compound, symmetry, system, theory, surface energy [J/m²]
Si₃CGe₂(112̄0) surface, "P3m1, No. 156", 7.3 Å film, DFT-PBEsol, 0.7
NiCu3, C2/m, "(010) surface, 3.8 Å film", EAM (force field), 2.5